1. SiClCH3* → SiCH3* + Cl* on the Si-terminated NbSi2(10-12) surface: RPBE//rev-vdW-DF2 (remark: only an estimate, as no saddle converged) forward activation barrier from the adsorbed reactant 0.39 eV